Relaxed structures from a DFT study of an ordered monolayer of the amine C18H39N (R-NH2 → RNH2*, R = octadecyl) on bare ZrN(100)

They can include metastable forms, forms that only their symmetry keeps from distorting, and reference structures, such as a clean host or a free molecule. Many lattices were held, and may come from another functional. Learned potentials proposed many of the starting structures, and made any amorphous part.

A slab (18 C, 39 H, 9 N and 8 Zr atoms), relaxed in rev-vdW-DF2 with the first 8 atoms held:
74
Lattice="4.4883 0.8977 0 -0.8977 4.4883 0 0 0 54" pbc="T T F"
N 0 0 1
Zr 2.244 0.449 1
Zr -0.449 2.244 1
N 1.795 2.693 1
Zr 0 0 3.289
N 2.244 0.449 3.289
N -0.449 2.244 3.289
Zr 1.795 2.693 3.289
N 0 0 5.599
N 1.795 2.694 5.606
Zr 4.038 3.142 5.61
Zr 1.345 4.936 5.61
Zr 4.482 0.902 7.794
N 2.239 0.448 7.944
Zr 1.799 2.69 7.868
N 4.037 3.144 7.937
H 0.471 2.782 10.248
N 1.479 2.571 10.296
H 1.554 1.575 10.547
H 2.358 4.404 10.811
C 2.15 3.426 11.293
H 3.133 2.972 11.517
H 0.366 4.08 12.304
C 1.346 3.637 12.575
H 1.123 2.656 13.039
H 3.207 1.016 13.096
C 2.046 4.545 13.587
H 3.007 4.089 13.895
H 1.129 0.79 14.508
C 1.193 4.828 14.824
H 3.043 2.212 15.345
H 0.929 3.87 15.314
C 2.769 1.258 15.84
H 3.724 0.803 16.168
H 0.946 2.009 16.731
C 1.9 1.555 17.062
H 1.624 0.601 17.554
H 2.851 3.427 17.588
C 2.57 2.475 18.082
H 3.522 2.019 18.42
H 0.738 3.226 18.956
C 1.69 2.773 19.295
H 1.41 1.82 19.787
H 2.635 4.647 19.83
C 2.353 3.694 20.32
H 3.303 3.238 20.661
H 0.521 4.451 21.193
C 1.47 3.99 21.532
H 1.182 3.035 22.016
H 3.317 1.367 22.084
C 2.136 4.897 22.565
H 3.085 4.436 22.9
H 1.202 1.156 23.446
C 2.152 0.694 23.78
H 3.103 2.555 24.347
H 0.97 4.222 24.257
C 2.816 1.594 24.821
H 3.764 1.129 25.157
H 0.985 2.345 25.699
C 1.93 1.874 26.034
H 1.638 0.912 26.502
H 2.89 3.724 26.62
C 2.595 2.762 27.085
H 3.538 2.288 27.421
H 0.771 3.53 27.965
C 1.707 3.039 28.298
H 1.397 2.076 28.751
H 2.696 4.861 28.907
C 2.383 3.902 29.364
H 3.314 3.405 29.694
H 0.559 4.682 30.277
C 1.492 4.175 30.575
H 1.209 3.235 31.079
H 1.999 4.812 31.316

A slab (18 C, 39 H, 9 N and 8 Zr atoms), relaxed in rev-vdW-DF2 with the first 8 atoms held:
74
Lattice="4.4883 0.8977 0 -0.8977 4.4883 0 0 0 54" pbc="T T F"
N 0 0 1
Zr 2.244 0.449 1
Zr -0.449 2.244 1
N 1.795 2.693 1
Zr 0 0 3.289
N 2.244 0.449 3.289
N -0.449 2.244 3.289
Zr 1.795 2.693 3.289
N 1.796 2.692 5.609
Zr 4.039 3.139 5.611
Zr 1.347 4.935 5.61
N 3.59 5.384 5.602
Zr -0.892 4.482 7.797
N -0.448 2.237 7.946
Zr 1.79 2.694 7.87
N 1.348 4.934 7.938
H 2.373 1.488 10.241
N 1.798 2.342 10.297
H 0.846 2.033 10.541
H 3.16 3.844 10.83
C 2.333 3.274 11.304
H 1.541 4.01 11.537
H 3.616 1.862 12.301
C 2.832 2.596 12.579
H 2.008 2.01 13.033
H -0.303 3.298 13.124
C 3.4 3.577 13.605
H 2.609 4.285 13.921
H 0.283 1.273 14.508
C 3.986 2.881 14.833
H 3.201 2.263 15.313
H 0.862 3.571 15.381
C 0.085 2.946 15.865
H -0.7 3.65 16.203
H 1.474 1.532 16.734
C 0.689 2.236 17.075
H -0.087 1.609 17.557
H 2.057 3.82 17.63
C 1.283 3.189 18.112
H 0.499 3.888 18.461
H 2.677 1.769 18.964
C 1.893 2.469 19.314
H 1.119 1.837 19.793
H 3.26 4.05 19.878
C 2.488 3.415 20.357
H 1.704 4.111 20.711
H 3.887 1.992 21.198
C 3.102 2.689 21.553
H 2.33 2.052 22.03
H -0.021 3.371 22.123
C 3.696 3.631 22.6
H 2.911 4.325 22.957
H 0.612 1.313 23.437
C -0.176 2.004 23.794
H 3.542 2.261 24.268
H 1.184 3.587 24.372
C 0.412 2.946 24.844
H -0.378 3.639 25.198
H 1.815 1.532 25.691
C 1.022 2.22 26.042
H 0.251 1.576 26.51
H 2.368 3.811 26.63
C 1.598 3.164 27.097
H 0.802 3.85 27.448
H 3.018 1.769 27.953
C 2.207 2.441 28.298
H 1.442 1.781 28.752
H 3.517 4.048 28.909
C 2.753 3.39 29.366
H 1.94 4.06 29.703
H 4.179 2.002 30.266
C 3.351 2.664 30.571
H 2.593 2.036 31.069
H 3.743 3.372 31.317

A slab (18 C, 39 H, 9 N and 8 Zr atoms), relaxed in rev-vdW-DF2 with the first 8 atoms held:
74
Lattice="4.4883 0.8977 0 -0.8977 4.4883 0 0 0 54" pbc="T T F"
N 0 0 1
Zr 2.244 0.449 1
Zr -0.449 2.244 1
N 1.795 2.693 1
Zr 0 0 3.289
N 2.244 0.449 3.289
N -0.449 2.244 3.289
Zr 1.795 2.693 3.289
Zr -0.448 2.242 5.61
N 1.794 2.693 5.608
N -0.898 4.487 5.601
Zr 1.346 4.935 5.61
Zr 3.586 5.38 7.796
Zr 1.798 2.696 7.869
N 4.04 3.136 7.944
N 1.345 4.935 7.936
H 1.715 1.367 10.255
N 1.922 2.377 10.299
H 2.919 2.456 10.544
H 0.09 3.252 10.828
C 1.073 3.044 11.302
H 1.526 4.027 11.524
H 0.43 1.257 12.315
C 0.872 2.238 12.584
H 1.858 2.016 13.04
H 3.497 4.097 13.123
C -0.029 2.931 13.606
H 0.429 3.889 13.919
H 3.731 2.006 14.512
C -0.305 2.067 14.836
H 0.657 1.797 15.318
H 2.312 3.904 15.385
C 3.272 3.629 15.867
H 3.725 4.582 16.202
H 2.536 1.791 16.745
C 2.992 2.743 17.082
H 3.953 2.464 17.559
H 1.123 3.679 17.646
C 2.084 3.399 18.122
H 2.541 4.35 18.46
H 1.351 1.558 18.995
C 1.807 2.509 19.333
H 2.769 2.23 19.809
H -0.06 3.449 19.898
C 0.9 3.165 20.375
H 1.359 4.113 20.716
H 0.162 1.323 21.242
C 0.618 2.273 21.584
H 1.578 1.99 22.062
H 3.24 4.113 22.145
C -0.291 2.926 22.624
H 0.169 3.872 22.971
H 3.449 1.982 23.482
C 3.91 2.928 23.828
H 0.379 1.742 24.307
H 2.047 3.876 24.392
C 3.003 3.582 24.87
H 3.466 4.526 25.219
H 2.24 1.745 25.725
C 2.711 2.685 26.072
H 3.667 2.385 26.545
H 0.863 3.656 26.645
C 1.815 3.346 27.12
H 2.294 4.28 27.472
H 1.019 1.521 27.97
C 1.514 2.448 28.319
H 2.466 2.124 28.783
H -0.304 3.456 28.909
C 0.641 3.123 29.378
H 1.145 4.043 29.729
H -0.187 1.301 30.251
C 0.333 2.22 30.572
H 1.259 1.912 31.085
H -0.307 2.728 31.31

A slab (36 C, 78 H, 22 N and 20 Zr atoms), relaxed in rev-vdW-DF2 with the first 20 atoms held:
156
Lattice="0 11.6696 0 -4.4883 -0.8977 0 0 0 54" pbc="T T F"
Zr -2.244 -0.449 1
N 0 0 1
N -2.693 1.795 1
Zr -0.449 2.244 1
Zr -3.142 4.04 1
N -0.898 4.488 1
N -3.591 6.284 1
Zr -1.346 6.732 1
Zr -4.04 8.528 1
N -1.795 8.977 1
N -2.244 -0.449 3.289
Zr 0 0 3.289
Zr -2.693 1.795 3.289
N -0.449 2.244 3.289
N -3.142 4.04 3.289
Zr -0.898 4.488 3.289
Zr -3.591 6.284 3.289
N -1.346 6.732 3.289
N -4.04 8.528 3.289
Zr -1.795 8.977 3.289
N -2.691 1.799 5.606
Zr -0.444 2.231 5.583
Zr -3.144 4.051 5.58
N -0.898 4.485 5.605
N -3.592 6.285 5.607
Zr -1.348 6.732 5.587
Zr -4.038 8.525 5.603
N -1.795 8.976 5.605
N -4.485 10.767 5.595
Zr -2.241 11.217 5.586
Zr -0.003 0.013 7.842
Zr -2.69 1.798 7.78
Zr -0.891 4.476 7.783
Zr -1.788 8.97 7.78
N -2.24 -0.447 7.918
N -0.444 2.246 7.912
N -3.142 4.031 7.895
Zr -3.599 6.277 7.858
N -1.348 6.724 7.923
N -4.036 8.528 7.94
H -2.983 4.973 10.196
N -3.579 5.813 10.276
H -3.744 9.824 10.284
N -4.31 10.684 10.284
H -2.97 0.633 10.386
H -0.026 6.363 10.532
H -0.726 11.334 10.704
H -0.783 2.394 10.85
H -2.395 7.469 10.791
C -3.656 0.086 11.066
C -3.063 6.745 11.299
H -0.344 8.875 11.254
C -0.184 1.943 11.668
H -3.397 2.784 11.832
H -3.031 -0.338 11.878
C -4.183 7.491 12.011
H -2.448 6.211 12.051
H -0.885 1.37 12.308
H -2.974 9.227 12.444
C -4.01 2.144 12.498
H -1.214 4.384 12.526
H -0.336 7.665 12.552
C -3.637 8.528 12.989
H -0.907 10.69 12.994
H -3.305 1.69 13.224
C -0.53 3.905 13.257
H -3.765 4.759 13.501
H -2.985 8.024 13.73
C -0.225 10.216 13.729
H -1.168 3.254 13.886
H -3.504 -0.588 14.05
C -4.369 4.079 14.134
H -1.608 6.274 14.256
H -0.856 9.523 14.319
C -4.133 10.393 14.646
H -1.403 0.885 14.673
H -3.648 3.597 14.825
C -0.89 5.789 14.946
H -4.135 6.645 15.218
C -0.698 0.431 15.398
H -3.447 9.919 15.375
H -3.977 1.312 15.627
H -1.495 5.102 15.569
C -0.252 6.854 15.839
H -1.992 8.135 15.948
H -1.308 -0.245 16.029
C -0.088 1.531 16.265
H -1.837 2.803 16.332
H -4.024 5.473 16.533
C -1.273 7.658 16.645
H -0.042 9.42 16.91
H -3.858 0.18 16.977
C -1.121 2.344 17.042
H -4.387 3.217 17.275
H -1.876 6.97 17.268
C -0.649 8.734 17.533
H -2.396 10.009 17.616
H -1.723 1.665 17.678
C -0.497 3.434 17.911
H -2.241 4.711 17.998
H -4.424 7.364 18.238
C -1.679 9.543 18.322
H -4.264 2.074 18.615
H -0.453 11.311 18.571
C -1.524 4.243 18.701
H -0.296 6.009 18.955
H -2.282 8.86 18.95
C -1.06 10.63 19.2
H -2.809 0.235 19.269
H -2.125 3.559 19.33
C -0.898 5.323 19.581
H -2.642 6.601 19.67
H -0.348 10.166 19.912
C -2.093 -0.225 19.98
H -0.867 1.545 20.217
H -0.182 4.854 20.284
C -1.928 6.127 20.373
H -0.699 7.889 20.649
H -2.696 10.766 20.614
C -1.473 0.868 20.85
H -3.208 2.161 20.922
H -2.534 5.438 20.993
C -1.309 7.202 21.266
H -3.042 8.493 21.343
H -0.759 0.406 21.562
C -2.501 1.687 21.632
H -1.263 3.445 21.884
H -0.6 6.726 21.972
C -2.344 8.006 22.053
H -3.113 1.01 22.257
H -1.088 9.74 22.358
C -1.868 2.763 22.513
H -3.599 4.061 22.628
H -2.963 7.316 22.657
C -1.725 9.066 22.962
H -3.456 10.364 23.008
H -1.151 2.286 23.211
C -2.88 3.577 23.319
H -1.653 5.339 23.569
H -1.043 8.575 23.684
C -2.756 9.895 23.728
H -3.482 2.895 23.949
H -1.511 -0.026 23.969
C -2.232 4.643 24.203
H -3.987 5.926 24.404
H -3.375 9.225 24.356
C -2.132 10.983 24.602
H -3.869 0.632 24.66
H -1.492 4.158 24.869
C -3.24 5.426 25.044
H -1.434 10.515 25.322
C -3.166 0.148 25.358
H -3.789 4.757 25.728
H -2.747 6.2 25.652
H -3.761 -0.479 26.042
H -2.689 0.941 25.956

A slab (36 C, 78 H, 22 N and 20 Zr atoms), relaxed in rev-vdW-DF2 with the first 20 atoms held:
156
Lattice="-3.5906 6.2836 0 -6.2836 -3.5906 0 0 0 54" pbc="T T F"
Zr -6.732 -1.347 1
N -4.488 -0.898 1
Zr -2.244 -0.449 1
N 0 0 1
N -7.181 0.898 1
Zr -4.937 1.346 1
N -2.693 1.795 1
Zr -7.63 3.142 1
N -5.386 3.591 1
Zr -3.142 4.04 1
N -6.732 -1.347 3.289
Zr -4.488 -0.898 3.289
N -2.244 -0.449 3.289
Zr 0 0 3.289
Zr -7.181 0.898 3.289
N -4.937 1.346 3.289
Zr -2.693 1.795 3.289
N -7.63 3.142 3.289
Zr -5.386 3.591 3.289
N -3.142 4.04 3.289
Zr -6.734 -1.344 5.591
N -4.482 -0.897 5.606
Zr -2.23 -0.446 5.588
N -0.003 0.004 5.596
N -7.18 0.894 5.592
Zr -4.953 1.346 5.585
N -2.7 1.797 5.613
Zr -7.643 3.129 5.593
N -5.386 3.592 5.613
Zr -3.13 4.054 5.592
Zr -4.482 -0.892 7.771
Zr -7.176 0.893 7.842
Zr -2.709 1.799 7.776
Zr -9.869 2.686 7.836
Zr -5.389 3.593 7.779
N -6.734 -1.341 7.926
N -2.249 -0.447 7.923
N -4.935 1.346 7.923
N -7.626 3.146 7.944
N -3.15 4.039 7.94
H -6.653 -2.135 9.957
N -6.43 -3.082 10.317
N -7.356 0.964 10.292
H -8.167 1.594 10.291
H -2.144 -0.042 10.415
H -5.751 2.289 10.438
H -5.069 -0.222 10.593
H -7.683 0.07 10.681
H -4.136 4.253 10.741
H -5.589 -2.979 10.899
C -1.276 -0.038 11.098
C -6.235 1.525 11.073
C -5.21 0.463 11.456
H -4.233 0.958 11.605
C -4.584 4.827 11.579
H -5.546 4.338 11.812
H -1.53 0.608 11.966
H -6.589 2.035 11.994
H -4.278 -2.04 12.367
H -2.873 2.775 12.482
H -6.501 -0.9 12.581
H -9.005 1.66 12.65
C -5.561 -0.327 12.72
C -3.695 4.747 12.823
C -4.44 -1.272 13.152
H -3.494 -0.698 13.202
H -4.421 2.781 13.334
C -3.448 3.307 13.268
H -5.759 0.39 13.542
H -4.183 5.306 13.647
H -7.02 2.593 14.146
H -1.859 1.233 14.249
H -5.622 -2.526 14.472
C -4.673 -1.956 14.499
H -8.042 0.127 14.565
C -2.726 3.181 14.608
C -7.119 3.397 14.902
H -6.164 3.96 14.875
H -3.451 1.185 15.019
C -2.485 1.729 15.018
H -4.804 -1.178 15.278
H -3.324 3.689 15.391
H -6.068 1.022 15.898
H -0.921 -0.349 16.003
H -8.25 2.212 16.318
C -7.291 2.765 16.283
H -7.149 -1.453 16.394
C -1.822 1.58 16.385
H -5.189 2.374 16.628
C -6.149 1.822 16.662
H -2.519 -0.435 16.759
C -1.563 0.125 16.773
H -7.372 3.566 17.045
H -2.461 2.056 17.155
H -5.126 -0.579 17.645
H -3.563 4.344 17.751
C -6.318 1.183 18.041
C -0.905 -0.028 18.143
H -7.286 0.646 18.079
H -6.241 -3.045 18.162
C -5.191 0.219 18.412
H -4.222 0.754 18.38
H -5.163 4.228 18.5
C -4.215 4.803 18.521
H -6.381 1.981 18.808
H -1.555 0.432 18.913
H -4.202 -2.199 19.392
H -2.61 2.745 19.499
H -6.347 -0.947 19.822
C -5.372 -0.422 19.789
H -8.902 1.638 19.918
C -3.562 4.648 19.893
H -3.282 -0.878 20.129
C -4.258 -1.402 20.16
H -4.215 2.614 20.234
C -3.272 3.195 20.266
H -5.428 0.374 20.558
H -4.218 5.099 20.663
H -6.874 2.462 21.144
H -1.69 1.129 21.257
C -4.447 -2.04 21.536
H -5.426 -2.559 21.567
C -2.629 3.039 21.643
H -7.968 0.024 21.674
C -6.931 3.258 21.912
H -5.953 3.778 21.887
H -3.297 1.01 21.99
C -2.35 1.585 22.022
H -4.501 -1.242 22.303
H -3.291 3.495 22.406
H -5.957 0.838 22.909
H -4.353 5.804 23.013
H -8.105 2.093 23.306
C -7.13 2.618 23.286
H -7.045 -1.59 23.429
C -1.708 1.427 23.399
H -5.045 2.164 23.643
H -2.374 -0.605 23.732
C -6.021 1.64 23.671
C -1.429 -0.028 23.774
H -7.197 3.414 24.054
H -2.366 1.883 24.165
H -4.986 -0.761 24.701
H -3.457 4.152 24.783
C -6.215 1.008 25.05
H -7.178 0.466 25.067
H -6.132 -3.219 25.194
C -0.797 -0.195 25.156
C -5.082 0.057 25.434
H -4.115 0.587 25.467
H -5.071 4.05 25.523
C -4.13 4.626 25.517
H -6.302 1.809 25.808
H -1.457 0.265 25.915
H -5.248 -0.399 26.422
H -3.667 4.524 26.51

A slab (36 C, 78 H, 22 N and 20 Zr atoms), relaxed in rev-vdW-DF2 with the first 20 atoms held:
156
Lattice="0 11.6696 0 -4.4883 -0.8977 0 0 0 54" pbc="T T F"
Zr -2.244 -0.449 1
N 0 0 1
N -2.693 1.795 1
Zr -0.449 2.244 1
Zr -3.142 4.04 1
N -0.898 4.488 1
N -3.591 6.284 1
Zr -1.346 6.732 1
Zr -4.04 8.528 1
N -1.795 8.977 1
N -2.244 -0.449 3.289
Zr 0 0 3.289
Zr -2.693 1.795 3.289
N -0.449 2.244 3.289
N -3.142 4.04 3.289
Zr -0.898 4.488 3.289
Zr -3.591 6.284 3.289
N -1.346 6.732 3.289
N -4.04 8.528 3.289
Zr -1.795 8.977 3.289
Zr -2.244 -0.449 5.588
N -0.001 0.003 5.607
N -2.693 1.795 5.605
Zr -0.448 2.241 5.601
Zr -3.141 4.036 5.585
N -0.896 4.483 5.592
N -3.59 6.287 5.605
Zr -1.343 6.721 5.583
Zr -4.041 8.54 5.581
N -1.795 8.974 5.606
Zr -2.688 1.792 7.78
Zr -0.907 4.5 7.839
Zr -3.588 6.285 7.781
Zr -1.787 8.966 7.783
N -0.448 2.245 7.934
N -3.143 4.041 7.922
N -1.345 6.735 7.911
N -4.037 8.522 7.901
N -2.242 11.214 7.923
Zr -0.005 11.665 7.86
H -3.859 9.454 10.168
H -0.218 3.557 10.325
N -0.839 4.375 10.273
N -4.352 10.353 10.293
H -4.211 5.257 10.436
H -3.009 0.27 10.62
H -1.761 4.066 10.607
H -0.791 11.007 10.667
H -2.112 6.692 10.918
C -0.328 5.495 11.092
C -3.629 -0.422 11.225
H -0.86 1.751 11.446
C -1.451 6.304 11.721
H -4.141 4.228 11.887
H -0.416 8.191 11.876
H -2.937 10.671 11.871
C -0.101 1.272 12.097
H -3.328 2.122 12.274
H -2.069 5.641 12.36
C -0.912 7.466 12.553
H -2.781 8.553 12.697
H -0.66 0.579 12.757
C -3.882 1.432 12.944
H -1.133 3.592 13.194
H -0.123 7.097 13.237
C -1.984 8.183 13.373
H -0.954 10.077 13.503
H -3.112 0.95 13.575
C -0.35 3.13 13.827
H -3.594 4 13.981
H -2.477 7.459 14.052
C -1.416 9.342 14.192
H -0.887 2.439 14.505
H -3.276 10.427 14.45
C -4.151 3.319 14.654
H -1.424 5.457 14.842
H -0.588 8.968 14.825
C -2.443 10.05 15.075
H -1.381 0.262 15.18
H -3.387 2.859 15.31
C -0.64 5.032 15.498
H -3.953 5.951 15.583
H -2.899 9.317 15.77
C -1.839 11.202 15.879
H -3.681 0.641 16.162
H -1.17 4.357 16.199
C -4.464 5.262 16.287
H -1.766 7.356 16.509
H -1.004 10.82 16.496
C -2.841 0.259 16.776
H -1.748 2.125 16.852
H -3.665 4.844 16.929
C -0.959 6.951 17.149
H -4.311 7.894 17.22
H -3.293 -0.464 17.484
C -2.214 1.412 17.561
H -4.038 2.549 17.832
H -1.458 6.261 17.858
C -0.307 8.091 17.93
H -1.382 1.024 18.181
H -2.114 9.256 18.186
C -3.204 2.163 18.451
H -2.098 4.022 18.507
H -3.977 6.79 18.557
C -1.29 8.86 18.811
H -0.175 10.713 18.877
H -3.666 1.454 19.166
C -2.566 3.317 19.223
H -4.382 4.467 19.488
H -1.767 8.157 19.523
C -0.645 10.005 19.589
H -1.735 2.93 19.844
H -2.46 11.153 19.865
C -3.551 4.079 20.109
H -2.442 5.937 20.162
H -4.304 8.712 20.207
H -0.525 0.954 20.54
C -1.627 10.763 20.481
H -4.017 3.375 20.828
C -2.907 5.232 20.879
H -0.231 7.284 21.154
H -2.092 10.054 21.195
C -0.984 0.242 21.256
H -2.806 1.376 21.548
H -2.075 4.843 21.496
C -3.888 5.993 21.771
H -2.771 7.844 21.833
H -0.147 11.521 21.866
C -1.964 0.993 22.157
H -0.893 2.871 22.199
H -4.355 5.286 22.485
C -3.241 7.139 22.547
H -0.551 9.212 22.821
H -2.416 0.283 22.877
C -1.323 2.15 22.923
H -2.412 6.743 23.165
H -3.163 3.241 23.257
C -4.218 7.903 23.44
H -0.467 1.772 23.514
H -3.073 9.732 23.518
C -2.297 2.882 23.846
H -1.246 4.767 23.842
H -0.211 8.096 24.146
C -3.559 9.035 24.227
H -0.864 11.142 24.52
H -2.71 2.165 24.583
C -1.663 4.061 24.586
H -2.741 8.619 24.845
H -3.51 5.173 24.934
C -0.047 10.703 25.115
H -0.801 3.701 25.175
C -2.641 4.799 25.5
H -4.034 10.625 25.654
H -0.506 10.039 25.867
H -2.163 5.662 25.992
H -3.024 4.133 26.291

A slab (18 C, 39 H, 13 N and 12 Zr atoms), relaxed in rev-vdW-DF2 with the first 12 atoms held:
82
Lattice="-3.5906 6.2836 0 -4.4883 -0.8977 0 0 0 54" pbc="T T F"
Zr -2.244 -0.449 1
N 0 0 1
Zr -4.937 1.347 1
N -2.693 1.795 1
N -5.386 3.591 1
Zr -3.142 4.04 1
N -2.244 -0.449 3.289
Zr 0 0 3.289
N -4.937 1.347 3.289
Zr -2.693 1.795 3.289
Zr -5.386 3.591 3.289
N -3.142 4.04 3.289
Zr -2.248 -0.437 5.585
Zr -4.938 1.343 5.582
N -2.694 1.791 5.595
N -5.388 3.594 5.613
Zr -3.139 4.019 5.59
N -3.591 6.276 5.61
Zr -5.386 3.588 7.788
Zr -3.585 6.271 7.785
N -4.94 1.338 7.924
Zr -2.705 1.795 7.851
N -3.141 4.038 7.929
N -5.836 5.826 7.912
H -2.048 0.633 10.261
N -2.563 1.526 10.285
H -5.543 2.067 10.439
H -3.478 1.315 10.704
H -3.318 4.062 10.685
C -1.847 2.542 11.087
H -5.81 4.349 11.541
C -2.776 3.649 11.56
H -1.349 2.081 11.964
H -8.02 5.39 12.113
H -3.535 3.223 12.246
C -6.495 3.866 12.269
H -2.325 0.228 12.915
C -7.389 4.929 12.903
H -5.848 3.428 13.055
C -3.005 -0.27 13.632
H -4.547 1.247 13.582
H -3.604 5.344 13.609
C -3.872 0.779 14.325
H -2.406 2.372 14.287
H -5.937 5.535 14.384
C -3.068 1.875 15.023
H -4.619 3.38 14.958
H -4.535 0.282 15.059
C -3.94 2.926 15.707
H -6.972 3.63 15.654
H -2.393 1.415 15.772
H -4.693 5.537 16.328
H -4.599 2.432 16.448
C -3.141 4.032 16.395
H -3.457 -0.498 17.048
H -2.461 3.58 17.144
C -4.017 5.081 17.078
H -1.186 1.403 17.714
H -4.679 4.582 17.812
C -7.711 5.285 17.78
C -5.003 0.043 18.465
H -3.563 1.663 18.453
H -7.037 4.826 18.53
H -5.802 2.612 19.147
H -1.181 0.435 19.19
C -4.216 1.143 19.18
H -3.533 0.68 19.919
C -5.11 2.162 19.886
H -3.692 3.799 19.866
H -5.939 4.732 20.544
H -5.753 1.637 20.618
C -4.339 3.276 20.596
H -3.654 2.83 21.343
C -5.247 4.291 21.29
H -3.852 5.942 21.264
H -2.51 0.606 21.971
H -5.891 3.766 22.021
C -4.49 5.415 21.998
C -1.82 0.134 22.692
H -3.797 4.974 22.738
H -1.248 0.938 23.182
H -2.437 -0.359 23.462

A slab (18 C, 39 H, 13 N and 12 Zr atoms), relaxed in rev-vdW-DF2 with the first 12 atoms held:
82
Lattice="-3.5906 6.2836 0 -4.4883 -0.8977 0 0 0 54" pbc="T T F"
Zr -2.244 -0.449 1
N 0 0 1
Zr -4.937 1.347 1
N -2.693 1.795 1
N -5.386 3.591 1
Zr -3.142 4.04 1
N -2.244 -0.449 3.289
Zr 0 0 3.289
N -4.937 1.347 3.289
Zr -2.693 1.795 3.289
Zr -5.386 3.591 3.289
N -3.142 4.04 3.289
N -4.49 -0.893 5.609
Zr -4.941 1.361 5.585
N -2.692 1.79 5.612
N -5.385 3.589 5.596
Zr -3.141 4.038 5.582
Zr -5.832 5.819 5.589
Zr -0.003 0 7.787
Zr -2.697 1.784 7.792
N -2.248 -0.449 7.926
N -4.937 1.343 7.914
Zr -5.38 3.597 7.854
N -3.141 4.037 7.926
H -5.776 2.377 10.314
N -5.458 3.358 10.287
H -7.199 4.525 10.438
H -1.566 -0.304 10.717
H -4.506 3.354 10.679
C -6.35 4.228 11.086
H -3.675 0.579 11.582
C -5.621 5.466 11.583
H -6.779 3.679 11.947
H -1.592 1.832 12.246
C -2.955 0.156 12.313
H -4.798 5.155 12.259
C -2.197 1.289 13.001
H -3.778 2.766 13.007
H -3.559 -0.39 13.065
H -1.467 0.858 13.715
C -3.099 2.279 13.737
H -6.089 2.946 13.822
H -3.758 1.731 14.438
H -3.851 4.874 14.379
C -2.321 3.351 14.503
H -6.218 5.097 15.137
C -3.206 4.412 15.154
H -1.702 2.862 15.282
H -4.848 -0.157 15.772
H -3.897 3.93 15.871
C -6.898 4.61 15.863
C -4.18 -0.612 16.531
H -2.709 0.976 16.481
H -6.242 4.148 16.626
H -4.908 2.014 17.142
C -3.375 0.49 17.219
H -3.952 6.086 17.268
C -4.243 1.549 17.897
H -2.771 3.14 17.875
H -2.704 0.033 17.973
H -4.974 4.165 18.528
H -4.915 1.058 18.627
C -3.441 2.643 18.603
C -4.321 3.689 19.286
H -7.352 4.395 19.315
H -2.775 2.176 19.355
H -1.53 -0.036 19.943
H -5.005 3.185 19.995
C -3.54 4.778 20.024
H -3.929 0.262 20.708
C -4.447 5.804 20.702
H -2.881 4.311 20.783
H -1.708 2.086 21.289
C -4.598 -0.255 21.423
H -5.109 5.283 21.421
C -1.048 1.663 22.07
H -4.141 2.446 22.105
H -3.935 -0.689 22.197
H -1.718 1.142 22.777
C -4.81 1.9 22.791
H -5.521 2.628 23.216
H -4.191 1.515 23.618

A slab (18 C, 39 H, 13 N and 12 Zr atoms), relaxed in rev-vdW-DF2 with the first 12 atoms held:
82
Lattice="-3.5906 6.2836 0 -4.4883 -0.8977 0 0 0 54" pbc="T T F"
Zr -2.244 -0.449 1
N 0 0 1
Zr -4.937 1.347 1
N -2.693 1.795 1
N -5.386 3.591 1
Zr -3.142 4.04 1
N -2.244 -0.449 3.289
Zr 0 0 3.289
N -4.937 1.347 3.289
Zr -2.693 1.795 3.289
Zr -5.386 3.591 3.289
N -3.142 4.04 3.289
Zr -2.243 -0.449 5.585
Zr -4.932 1.327 5.589
N -2.693 1.802 5.61
N -5.384 3.584 5.607
Zr -3.144 4.056 5.587
N -3.589 6.282 5.594
Zr -2.69 1.796 7.784
Zr -5.379 3.585 7.781
Zr -0.006 0.003 7.852
N -4.934 1.35 7.925
N -3.139 4.034 7.919
N -5.834 5.83 7.931
H -2.975 5.11 10.273
N -3.48 6.01 10.29
H -4.957 1.438 10.512
H -2.79 0.155 10.558
H -4.41 5.807 10.676
C -3.675 -0.18 11.133
C -4.559 1.017 11.457
H -2.989 2.494 11.593
H -5.09 3.774 11.846
H -3.318 -0.636 12.077
H -0.937 1.573 12.054
C -3.795 2.086 12.236
C -4.673 3.236 12.724
H -3.294 1.623 13.11
H -3.02 4.574 13.128
H -1.405 -0.249 13.189
H -5.544 2.826 13.268
C -3.93 4.211 13.639
C -4.774 5.408 14.073
H -5.752 5.044 14.438
H -1.269 1.921 14.514
H -3.578 3.661 14.535
H -3.998 -0.649 14.868
C -0.545 -0.008 15.158
C -1.317 1.286 15.42
H -2.389 1.051 15.566
H -5.798 3.163 15.9
H -4.052 5.69 16.094
H -4.21 1.348 16.532
C -5.301 1.185 16.624
C -5.998 2.536 16.791
H -2.607 3.278 16.809
H -6.056 5.286 17.349
H -0.947 1.479 17.543
H -4.482 3.444 18.045
C -5.579 3.291 18.053
H -7.377 4.484 18.205
C -6.28 4.64 18.221
H -2.781 1.091 18.843
H -5.784 2.659 18.939
C -5.897 5.368 19.51
H -4.801 5.529 19.531
H -4.115 0.266 19.651
C -3.02 0.425 19.695
H -3.083 3.146 20.327
H -6.117 4.713 20.376
C -2.668 1.13 21.007
H -1.57 1.267 21.068
H -4.453 2.351 21.106
C -3.356 2.486 21.175
H -3.443 5.221 21.824
H -2.937 0.475 21.858
C -3.013 3.186 22.491
H -1.917 3.318 22.556
H -4.803 4.428 22.644
C -3.706 4.539 22.65
H -3.289 2.526 23.335
H -3.425 5.032 23.594
